Compound & System & Functional & Remark & Adsorption energy with surface reaction, referenced to the gas-phase molecule (exothermic negative) [eV] \\
\hline
acetone adsorbed on Si(100)-(2×1), with one Cl on each dimer atom & coverage 0.85 per nm², reacted: its O on 1 Si, 1 of its C on 1 Si, inserted into a surface bond, and in the surface 1 Si-Si bond opened & ωB97M-V//r²SCAN+rVV10 & not checked against measurements; other products may be lower & -0.92 \\
F2(ads) on bare monoclinic-phase HfO2(-111) & coverage 0.76 per nm², reacted: split into 2 × F (on Hf), 1 F-F bond opened & r²SCAN+rVV10 & not checked against measurements & -4.01 \\
C2H4 adsorbate on a dried a-SiO2 slab with strained, exposed Si and 1.4 free OH groups/nm² & coverage 0.69 per nm², reacted: 1 of its C on 1 Si, 1 of its C on 1 O, inserted into a surface bond, and in the surface 1 Si-O bond opened & HSE06-D3//r²SCAN+rVV10 & the same calculation in r2SCAN+rVV10 missed its lab check; one small patch, and a learned potential made the glass; the surface is metastable, as it has a lower form; other products may be lower & -1.81 \\
GaEt3 adsorbed on bare Si0.5Ge0.5(100), with buckled dimers (p(2×2)) & coverage 0.82 per nm², reacted: split into GaC4H10 (on Ge) and C2H5 (on Si), 1 Ga-C bond opened & RPBE-D3//r²SCAN+rVV10 & the same calculation in r2SCAN+rVV10 missed its lab check; one random arrangement of the alloy; other products may be lower & -2.37 \\
MoF6 adsorbed on amorphous Al2O3 with 7.2 F per nm² & coverage 0.90 per nm², reacted: MoOF6 (with O from the surface, on Al) & HSE06-D3//r²SCAN+rVV10 & not checked against measurements; one small patch, and a learned potential made the glass; the surface is metastable, as it has a lower form; other products may be lower & -2.53 \\